DFT results

| Crystal | Space group | Functional | Remark | Formation energy per atom [eV/atom] | measured |
|---|---|---|---|---|---|
| PbSnSe2 | P4/nmm | DFT-HSE06 | - | -0.50 | - |
| Ir5LiAl4 | P4/mmm | DFT-r2SCAN | - | -0.88 | - |
| Bi2TeSe2 | C2/m | DFT (LDA) | doubtful: it includes the strain energy of another functional's geometry | -0.31 | Bi2TeSe2 (R-3m): formation enthalpy -128 kJ/mol |
| Na2LiTaSSe3 | Cm | DFT-PBEsol | - | -0.97 | - |
| Mg3Zn2O5 | I4/mmm | DFT-r2SCAN | - | -2.45 | - |
| CsLiCu2Br4 | I222 | MACE-MPA-0+D3(BJ) (machine-learned potential) | - | -1.13 | - |
| Y4AsSb3 | Cmmm | PET-MAD-S 1.6 (machine-learned potential) | - | -1.49 | - |
| W5Pt | Cmmm | DFT-HSE06 | - | 0.13 | - |